Calculated properties

Formula	Symmetry	Case	Functional	Remark	Result
SrPdAuSn$_{2}$	P4/nmm, #129	-	HSE06	-	near-Fermi-level density of states (DOS, window half-width ≈ 0.2 eV) 0.344 states/eV per atom
Mg$_{2}$CdZnTe$_{4}$	I$\bar{4}$2m, #121	In$_{Cd}$ defect, 1 out of 4	PBEsol	-	calculated energy gap between occupied and unoccupied states 0.000 eV
α-Ge$_{3}$N$_{4}$	-	Ta$_{Ge}$ defect (site 2 of 2), 1 out of 12	r2SCAN	doubtful	substitution energy -0.08 eV
Rh5Ge2Si	Pbam	-	AM05	-	near-Fermi-level density of states (DOS, window half-width ≈ 0.4 eV) 0.520 states/eV per atom
TiNb$_{2}$Zn$_{6}$ (10$\bar{1}$0) surface	P6/mmm, #191	t$_{film}$ = 6.3 Å	r2SCAN	-	calculated band-gap energy 0.00 eV
RbAuS2	P4/mbm	(101) surface, 14.5 Å film	mTASK	-	electron affinity (EA) 2.70 eV
TiVO$_{3}$	R$\bar{3}$, #148	Sn$_{Ti}$ defect, 1 out of 8	r2SCAN	-	lattice constant a 5.086 angstrom; lattice constant c 14.00 angstrom; avg. dopant–NN distance (6 neighbors) 2.066 angstrom; volume change per atom 1.583 %
Pd$_{5}$Ag$_{7}$ (1 0 0) surface	C2/m, #12	t$_{film}$ = 19.3 Å	WC	doubtful: it includes the strain energy of another functional's geometry	surface energy σ 1.46 J m-2
Sr$_{2}$MgAg	Fm$\bar{3}$m, #225	Ba$_{Sr}$ defect, 1 out of 16	HSE06	doubtful: it includes the strain energy of another functional's geometry	substitution energy -0.01 eV
NbNi	P4/nmm, #129	-	vdW-DF2	-	average volume per atom 15.6 Å³/atom
PbCdSnS$_{3}$ (11$\bar{2}$0) surface	P3m1, #156	t$_{film}$ = 6.0 Å	PBEsol	-	surface energy σ 0.47 J m-2
Fe$_{4}$CoNi$_{11}$	P4/mmm, #123	-	r2SCAN	-	near-Fermi-level density of states (DOS, window half-width ≈ 0.4 eV) 0.592 states/eV per atom; degree of spin polarisation around E$_{F}$ -52.68 %; maximum local spin moment 3.138 Bohr magnetons
Mg4La2PtAg	Amm2	(010) surface, 4.4 Å film	PET-OMat-S (machine-learned potential)	-	surface energy σ 0.81 J m-2
BaSrAu$_{4}$Al$_{2}$Sn$_{2}$	Imma, #74	-	r2SCAN	doubtful: the k-mesh, or the interpolation on it, may be too coarse	lattice constant a 6.552 angstrom; cell length b 6.568 angstrom; lattice constant c 22.08 angstrom
PtSe$_{4}$	P2$_{1}$/c, #14	ultrathin sheet, 2L	LDA	-	work function 5.08 eV
Cd$_{4}$ZnHgSe$_{5}$Te	Cm, #8	-	Stillinger-Weber (force field)	-	G$_{VRH}$ 27.49 GPa; Young's modulus (Voigt–Reuss–Hill average) 70.53 GPa; largest normal-mode wavenumber at the simulation cell's Brillouin-zone center 298.4 cm⁻¹; mixing enthalpy with respect to Cm Cd$_{4}$Zn$_{2}$Se$_{5}$Te and Cm Cd$_{4}$Hg$_{2}$Se$_{5}$Te 3.737 meV per atom; Poisson's ratio (Voigt–Reuss–Hill average) 0.283; polycrystalline longitudinal sound velocity 3.838 km/s
K$_{2}$Sb$_{2}$SeTe$_{3}$	P1, #1	neutral H$_{i}$ defect, 32-atom supercell, referenced to the pure elements	LDA	doubtful: it includes the strain energy of another functional's geometry	formation enthalpy 0.76 eV
ZnAl$_{4}$As$_{4}$Se (11$\bar{2}$0) surface	R3m, #160	t$_{film}$ = 4.0 Å	vdW-DF3-opt2	-	ionization energy 5.79 eV
Y$_{6}$In$_{2}$O	Fm$\bar{3}$m, #225	Pb$_{In}$ defect, 1 out of 8	HSE03	-	near-Fermi-level density of states (DOS, window half-width ≈ 0.4 eV) 0.845 states/eV per atom
Ra$_{2}$LuMoO$_{6}$ (1 1 0) surface	Fm$\bar{3}$m, #225	t$_{film}$ = 5.9 Å	PET-MAD-S 1.6 (machine-learned potential)	-	surface energy σ 1.25 J m-2
TaWO$_{4}$	Cm, #8	ultrathin sheet, 1-layer-thick film	rVV10	-	formation energy -2.16 eV per atom
MgSc3N	P1	As substituting for N (site 2 of 2), 1 in 6	HSEsol	-	near-Fermi-level density of states (DOS, window half-width ≈ 0.4 eV) 0.601 states/eV per atom
RbErO$_{2}$	R$\bar{3}$m, #166	-	r²SCAN+SOC	doubtful: the cells may be in different spin or electronic states, so their differences needn't come from the stated change	maximum absolute site-resolved orbital moment m$_{orb}$ 2.659 Bohr magnetons
Ga$_{2}$AlAs$_{2}$Sb	Imm2, #44	-	BEEF-vdW	-	average volume per atom 26.1 Å³/atom
Y2Au2SiGe	Cm	-	PET-OMAD-S (machine-learned potential)	-	v$_{t}$ (polycrystal) 2.256 km/s; Debye characteristic temperature from elastic data 276.2 K
Cs$_{3}$KCl$_{4}$	Cmmm, #65	neutral V$_{Cs}$ defect (site 2 of 2), 32-atom supercell	r2SCAN	-	total spin magnetic moment of the cell 0.999 Bohr magnetons; maximum local spin moment 0.134 Bohr magnetons
rock-salt CaO	-	Br$_{O}$ defect, 1 out of 16	PBEsol	-	substitution energy 5.62 eV
CuNiIrS$_{4}$	Imma, #74	neutral Cu$_{i}$ defect, 28-atom supercell, referenced to the pure elements	AM05	doubtful: it includes the strain energy of another functional's geometry	formation enthalpy 0.85 eV
Rh$_{2}$AgSi (1 1 0) surface	P4/mmm, #123	t$_{film}$ = 4.0 Å	HSE06	doubtful: it includes the strain energy of another functional's geometry	surface energy σ 1.64 J m-2
Sr2NiGe	R3m	(11-20) surface, 10.5 Å film	HSEsol	doubtful: it includes the strain energy of another functional's geometry	surface energy σ 0.73 J m-2
TlCuBiCl6	C2	-	LDA	doubtful: the gap is so narrow that the bands may be inverted	effective mass of electrons 1.58 m_e
Ti$_{2}$AlN MAX phase	-	-	MS-PBEl	doubtful: it includes the strain energy of another functional's geometry	formation energy -1.16 eV per atom